Calculations on Fm-3m MgO(100) on R-3m CuGaO2(01-12) with r2SCAN+rVV10 with HSE06 band edges yield a valence offset (film less substrate) of -2.13 eV and a conduction offset (film less substrate) of 2.12 eV.
Calculations on Fd-3m La2Hf2O7(110) on F-43m GaP(110) with r2SCAN+rVV10 with HSE06 band edges yield a valence offset (film less substrate) of -2.66 eV and a conduction offset (film less substrate) of 1.04 eV.